La5Cu4As4O4Cl2 [I4/mmm] by r²SCAN → formation energy from the elements -2.14 eV/atom
Mn3Rh4As [No. 229] by r²SCAN → magnetic moment 1.76 μB/atom
K4VSb3O12 [No. 166] by r²SCAN → average volume per atom 14.0 A^3/atom
alpha-ReO2 by r²SCAN → occupied O p-band center -6.42 eV
SiHClF2 [No. 36] by optB86b-vdW → magnetic moment 0.00 μB/atom
CoPtF6 [No. 148] by GGA-PBE → mass per unit volume 5.79 g/cm3, decomposition energy (negative if stable) -65 meV atom⁻¹, E_coh per atom 3.72 eV/atom [experiment: density = 6.09 g/cm³ (LiSbF6 type, powder)]
ordered Hf0.5Zr0.5S [No. 187], spin polarization neglected by r²SCAN → mass per unit volume 7.91 g/cm3, E_coh per atom 6.27 eV/atom, N(E_F) 0.06 per eV per atom
ZrH2B2O4 [P-4m2] by r2SCAN+D4 → mass per unit volume 2.11 g/cm3, decomposition energy (negative if stable) 217 meV atom⁻¹